Calculated properties

crystal & symmetry & method & plasma frequency [eV] & rms Fermi velocity [×10⁵ m/s] & resistivity times mean free path [×10⁻¹⁶ Ω m²] & lowest plasma frequency [eV] & highest plasma frequency [eV] & resistivity times mean free path along best axis [×10⁻¹⁶ Ω m²] \\
\hline
Al3ZnAg4Ca2 & P-4m2 & r²SCAN & 6.00 & 7.61 & 11.0 & 5.45 & 6.26 & 9.89 \\
Sc4Rh2Zn & R-3m & r²SCAN & 3.74 & 3.85 & 14.1 & 3.60 & 3.81 & 13.7 \\
NiWB & Pnma & r²SCAN & 3.20 & 2.66 & 14.0 & 3.08 & 3.27 & 13.2 \\
Al2Au2AgCa & P-3m1 & r²SCAN & 6.03 & 8.95 & 12.9 & 4.11 & 6.79 & 11.1 \\
Ga9Pd2Sc3 & Immm & r²SCAN & 2.46 & 4.21 & 39.3 & 2.25 & 2.81 & 32.8 \\
CoCuS4 & P2/m & r²SCAN & 3.76 & 4.65 & 17.2 & 3.29 & 4.21 & 13.8 \\
CaPd5Bi2 & Immm & r²SCAN & 3.75 & 4.83 & 18.6 & 3.05 & 4.24 & 15.4 \\
Al2AgCa5 & I4/mcm & r²SCAN & 2.43 & 3.06 & 27.5 & 2.30 & 2.67 & 25.1 \\
Al12Pd6Ba & R-3m & r²SCAN & 2.30 & 3.97 & 40.7 & 1.97 & 2.85 & 28.2 \\
Ga2Zr2Sc & P4/mbm & r²SCAN & 2.53 & 2.40 & 21.7 & 2.46 & 2.66 & 20.0 \\
Cr5Te2Se6 & C2/m & r²SCAN & 1.89 & 3.77 & 56.4 & 1.75 & 2.14 & 47.9 \\
GaAuZr4C2 & P-6m2 & r²SCAN & 3.72 & 3.78 & 15.1 & 2.28 & 4.26 & 11.8 \\
GaMgSc & P63/mmc & r²SCAN & 3.28 & 3.50 & 19.4 & 2.92 & 3.44 & 19.1 \\
Ta2TeS3 & Imm2 & r2SCAN+rVV10 & 2.34 & 2.67 & 25.2 & 0.63 & 3.04 & 14.3 \\
Al2InY6 & Immm & r²SCAN & 1.31 & 1.87 & 58.2 & 1.28 & 1.35 & 54.9 \\
NiNbTi & Fmmm & r²SCAN & 2.99 & 2.45 & 14.6 & 2.65 & 3.28 & 12.4 \\
BiNiTi3 & P21/m & r²SCAN & 1.57 & 1.73 & 37.7 & 1.11 & 2.10 & 21.8 \\
V6O13 (hexavanadium tridecaoxide) & C2/m & r2SCAN+U & 1.30 & 2.86 & 97.1 & 0.17 & 2.13 & 38.4 \\
NiIr3Ga4 & I4/mmm & r²SCAN & 5.79 & 8.03 & 12.9 & 4.83 & 7.34 & 8.04 \\
Ba3Pt7In2 & R-3m & r²SCAN & 3.31 & 4.42 & 21.0 & 2.66 & 4.31 & 13.4 \\
Y2GeSi & Pmc21 & r²SCAN & 3.64 & 5.13 & 19.5 & 2.29 & 5.27 & 9.50 \\
NbInSb & Fddd & r²SCAN & 2.10 & 2.84 & 34.9 & 1.65 & 2.39 & 27.1 \\
Pa3Pd2Si4 & C2/m & r²SCAN & 1.92 & 1.83 & 26.4 & 1.48 & 2.18 & 21.9 \\
NiNbY & Pmmn & r²SCAN & 3.12 & 3.09 & 17.8 & 1.72 & 3.91 & 11.2 \\